DFT results

triclinic C₂₀H₁₂Cd₃N₂O₁₂ (P1̄, No. 2)
functional: r2SCAN+rVV10
elastic constant (C24): -12.1 GPa
elastic constant (C25): -0.9 GPa
elastic constant (C26): -6.5 GPa
elastic constant (C34): -36.6 GPa
elastic constant (C35): -9.0 GPa
elastic constant (C36): 7.8 GPa

PbPt2O4 (P-1)
functional: r2SCAN
elastic constant (C45): 9.8 GPa
elastic constant (C46): 4.4 GPa
elastic constant (C56): 6.5 GPa

monoclinic Al₂Ba₂Si₃ (C2/m, No. 12)
functional: r2SCAN
elastic constant (C46): -5.9 GPa

triclinic C₁₀H₁₄ClMnN₅O₅ (P1̄, No. 2)
functional: r2SCAN+rVV10
elastic constant (C11): 27.1 GPa
elastic constant (C12): 13.5 GPa
elastic constant (C13): 14.1 GPa
elastic constant (C22): 65.0 GPa
elastic constant (C23): 28.2 GPa
elastic constant (C33): 32.7 GPa

monoclinic C₆H₄Cl₂N₂NiO (P2/c, No. 13)
functional: r2SCAN+rVV10
elastic constant (C11): 55.5 GPa
elastic constant (C12): 13.5 GPa
elastic constant (C13): 10.5 GPa
elastic constant (C22): 42.2 GPa
elastic constant (C23): 19.8 GPa
elastic constant (C33): 58.0 GPa

monoclinic Rh₅Gd₈C₁₂ (C2/m, No. 12)
functional: r2SCAN
elastic constant (C46): 9.8 GPa

monoclinic FeCuAg₂F₇ (C2/c, No. 15)
functional: r2SCAN+U
elastic constant (C11): 133 GPa
elastic constant (C12): 67.9 GPa
elastic constant (C13): 62.7 GPa
elastic constant (C22): 102 GPa
elastic constant (C23): 44.5 GPa
elastic constant (C33): 96.1 GPa

orthorhombic AlTi₃C (Cmcm, No. 63)
functional: r2SCAN
elastic constant (C11): 303 GPa
elastic constant (C12): 86.3 GPa
elastic constant (C13): 86.4 GPa
elastic constant (C22): 237 GPa
elastic constant (C23): 73.7 GPa
elastic constant (C33): 323 GPa

Fe3Pd8 (C2/m)
functional: r2SCAN
elastic constant (C46): 3.6 GPa

hexagonal Au₂PtMg₆ (P6̄2m, No. 189)
functional: r2SCAN
elastic constant (C11): 107 GPa
elastic constant (C12): 56.6 GPa
elastic constant (C13): 64.6 GPa
elastic constant (C33): 84.1 GPa
elastic constant (C44): 43.1 GPa

monoclinic PdHg₂Rb₂Cl₈ (C2/m, No. 12)
functional: r2SCAN+rVV10
elastic constant (C11): 43.2 GPa
elastic constant (C12): 11.3 GPa
elastic constant (C13): 13.0 GPa
elastic constant (C22): 32.4 GPa
elastic constant (C23): 9.1 GPa
elastic constant (C33): 30.0 GPa

triclinic ordered MgW₀.₅Mo₀.₅O₃ (P1, No. 1)
functional: r2SCAN+U
elastic constant (C11): 306 GPa
elastic constant (C12): 135 GPa
elastic constant (C13): 126 GPa
elastic constant (C22): 289 GPa
elastic constant (C23): 136 GPa
elastic constant (C33): 272 GPa